Within r²SCAN+rVV10//rev-vdW-DF2, Al(iPr-amd)I2 adsorbed on Al-terminated θ-CuAl2(001) (iPr-amd: N,N'-diisopropylacetamidinate) (remark: the same calculation in rev-vdW-DF2 missed its lab check on binding energies; some starts fell apart, so it may be short-lived) is found to have a ΔG of adsorption at 200 °C and a pressure of 10 Pa, harmonic adsorbate model of 0.23 eV, a ΔG of adsorption at 300 °C and a pressure of 10 Pa, harmonic adsorbate model of 0.59 eV and a ΔG of adsorption at 400 °C and a pressure of 10 Pa, harmonic adsorbate model of 0.95 eV.

MoOF3 adsorbed on Mo(321) was studied in rev-vdW-DF2 (remark: this method missed its lab check on binding energies), where its ΔG of adsorption at 200 °C and a pressure of 10 Pa, harmonic adsorbate model equals -3.76 eV, its ΔG of adsorption at 300 °C and a pressure of 10 Pa, harmonic adsorbate model equals -3.44 eV and its ΔG of adsorption at 400 °C and a pressure of 10 Pa, harmonic adsorbate model equals -3.13 eV.

Within optB88-vdW//rev-vdW-DF2, N2H4 on Ru(10-15) (remark: the same calculation in rev-vdW-DF2 missed its lab check on binding energies) is found to have a ΔG of adsorption at 200 °C and a pressure of 10 Pa, harmonic adsorbate model of -0.73 eV, a ΔG of adsorption at 300 °C and a pressure of 10 Pa, harmonic adsorbate model of -0.48 eV and a ΔG of adsorption at 400 °C and a pressure of 10 Pa, harmonic adsorbate model of -0.23 eV.

Within optB88-vdW//rev-vdW-DF2, c-CH2CH2CH2CH2CH2 on CoAl(110) with mixed Al/Co termination (remark: the same calculation in rev-vdW-DF2 missed its lab check on binding energies) is found to have a ΔG of adsorption at 200 °C and a pressure of 10 Pa, harmonic adsorbate model of 0.59 eV, a ΔG of adsorption at 300 °C and a pressure of 10 Pa, harmonic adsorbate model of 0.84 eV and a ΔG of adsorption at 400 °C and a pressure of 10 Pa, harmonic adsorbate model of 1.08 eV.

N2H4 on Rh(211) was studied in RPBE//rev-vdW-DF2 (remark: the same calculation in rev-vdW-DF2 missed its lab check on binding energies), where its ΔG of adsorption at 200 °C and a pressure of 10 Pa, harmonic adsorbate model equals 0.34 eV, its ΔG of adsorption at 300 °C and a pressure of 10 Pa, harmonic adsorbate model equals 0.59 eV and its ΔG of adsorption at 400 °C and a pressure of 10 Pa, harmonic adsorbate model equals 0.84 eV.

Within optB88-vdW//rev-vdW-DF2, MoOBr2* on Si-terminated t-MoSi2(112) (remark: the same calculation in rev-vdW-DF2 missed its lab check on binding energies; some starts fell apart, so it may be short-lived) is found to have a ΔG of adsorption at 200 °C and a pressure of 10 Pa, harmonic adsorbate model of -2.65 eV, a ΔG of adsorption at 300 °C and a pressure of 10 Pa, harmonic adsorbate model of -2.35 eV and a ΔG of adsorption at 400 °C and a pressure of 10 Pa, harmonic adsorbate model of -2.05 eV.

adsorbed CH3CH2CH2CH3 on Ni/Si-terminated NiSi(111) was studied in r²SCAN+rVV10//rev-vdW-DF2 (remark: the same calculation in rev-vdW-DF2 missed its lab check on binding energies), where its ΔG of adsorption at 200 °C and a pressure of 10 Pa, harmonic adsorbate model equals 0.68 eV, its ΔG of adsorption at 300 °C and a pressure of 10 Pa, harmonic adsorbate model equals 0.90 eV and its ΔG of adsorption at 400 °C and a pressure of 10 Pa, harmonic adsorbate model equals 1.11 eV.

atomic I adsorbed on N-terminated ε-TaN(10-11) was studied in optB88-vdW//rev-vdW-DF2 (remark: the same calculation in rev-vdW-DF2 missed its lab check on binding energies), where its ΔG of adsorption at 200 °C and a pressure of 10 Pa, harmonic adsorbate model equals -2.83 eV, its ΔG of adsorption at 300 °C and a pressure of 10 Pa, harmonic adsorbate model equals -2.62 eV and its ΔG of adsorption at 400 °C and a pressure of 10 Pa, harmonic adsorbate model equals -2.42 eV.

CH3NC(CH3)NCH2 adsorbed on Ni-terminated δ-Ni2Si(100) (axes b < a < c) was studied in optB88-vdW//rev-vdW-DF2 (remark: the same calculation in rev-vdW-DF2 missed its lab check on binding energies), where its ΔG of adsorption at 200 °C and a pressure of 10 Pa, harmonic adsorbate model equals -1.27 eV, its ΔG of adsorption at 300 °C and a pressure of 10 Pa, harmonic adsorbate model equals -0.98 eV and its ΔG of adsorption at 400 °C and a pressure of 10 Pa, harmonic adsorbate model equals -0.69 eV.

SiBr3I adsorbed on Si-terminated C49-TiSi2(021) (axes a < c < b) was studied in rev-vdW-DF2 (remark: this method missed its lab check on binding energies), where its ΔG of adsorption at 200 °C and a pressure of 10 Pa, harmonic adsorbate model equals 0.68 eV, its ΔG of adsorption at 300 °C and a pressure of 10 Pa, harmonic adsorbate model equals 0.93 eV and its ΔG of adsorption at 400 °C and a pressure of 10 Pa, harmonic adsorbate model equals 1.19 eV.

Ir(hfac)(CO)2 adsorbed on Ir(211) (hfac: hexafluoroacetylacetonate) was studied in optB88-vdW//rev-vdW-DF2 (remark: the same calculation in rev-vdW-DF2 missed its lab check on binding energies; some starts fell apart, so it may be short-lived), where its ΔG of adsorption at 200 °C and a pressure of 10 Pa, harmonic adsorbate model equals -2.75 eV, its ΔG of adsorption at 300 °C and a pressure of 10 Pa, harmonic adsorbate model equals -2.45 eV and its ΔG of adsorption at 400 °C and a pressure of 10 Pa, harmonic adsorbate model equals -2.16 eV.

Within RPBE//rev-vdW-DF2, (CH3)2NNH2 on W(110) (remark: the same calculation in rev-vdW-DF2 missed its lab check on binding energies) is found to have a ΔG of adsorption at 200 °C and a pressure of 10 Pa, harmonic adsorbate model of 0.67 eV, a ΔG of adsorption at 300 °C and a pressure of 10 Pa, harmonic adsorbate model of 0.95 eV and a ΔG of adsorption at 400 °C and a pressure of 10 Pa, harmonic adsorbate model of 1.22 eV.